Q: What does r²SCAN give for Mn4As3 (space group C2/m)?
A: The rigidity modulus is 38 GPa and the Young's modulus is 95 GPa.

Task: estimate the r²SCAN result for cubic As7Mg6Ni16 (space group Fm-3m).
Answer: rigidity modulus 61 GPa and Young's modulus 162 GPa

Task: estimate the r²SCAN result for B2 MoTa.
Answer: rigidity modulus 80 GPa and Young's modulus 217 GPa

Task: estimate the r2SCAN+rVV10 result for monoclinic Cu2Se2SiTe2Zn (space group C2).
Answer: rigidity modulus 29 GPa and Young's modulus 76.7 GPa

Q: What does r²SCAN give for tetragonal H4Li3Pd2 (space group I4/mmm)?
A: The rigidity modulus is 40 GPa and the Young's modulus is 102 GPa.

Task: estimate the r²SCAN result for monoclinic BMnSi (space group P21/m).
Answer: rigidity modulus 160 GPa and Young's modulus 382 GPa

Task: estimate the r²SCAN result for C1b MnPtSn.
Answer: rigidity modulus 30.6 GPa and Young's modulus 84 GPa

Task: estimate the r²SCAN result for trigonal AlFeMn7Ta3 (space group P3m1).
Answer: rigidity modulus 96 GPa and Young's modulus 225 GPa

Q: What does r²SCAN give for rhombohedral C5Hf4Ti (space group R-3m)?
A: The rigidity modulus is 191 GPa and the Young's modulus is 455 GPa.

Q: What does r²SCAN give for orthorhombic Ir3Li (space group Imm2)?
A: The rigidity modulus is 124.2 GPa and the Young's modulus is 323 GPa.

Task: estimate the r²SCAN result for LuTaC2 (space group R-3m).
Answer: rigidity modulus 183 GPa and Young's modulus 434 GPa

Task: estimate the r²SCAN result for rhombohedral BRbS2 (space group R-3c).
Answer: rigidity modulus 6 GPa and Young's modulus 15 GPa

Task: estimate the r²SCAN result for orthorhombic GaGeTi (space group Cmcm).
Answer: rigidity modulus 78 GPa and Young's modulus 192 GPa

Q: What does r²SCAN give for cubic Laves phase LaPt2?
A: The rigidity modulus is 65 GPa and the Young's modulus is 170 GPa.

Task: estimate the r²SCAN result for monoclinic SbSe2 (space group C2/m).
Answer: rigidity modulus 10 GPa and Young's modulus 27 GPa

Q: What does r2SCAN+rVV10 give for orthorhombic IrO5Ra2 (space group Pnma)?
A: The rigidity modulus is 49 GPa and the Young's modulus is 124 GPa.